DFT results

r²SCAN+U run on CoGa3Li3O8 [R-3m] finished: hole mass (in the ab plane) = 1.7 m_e, hole mass (along c) = 5.7 m_e